Computed values

r²SCAN run on Re2FeB2 (Immm) finished: E_form = -0.19 eV per atom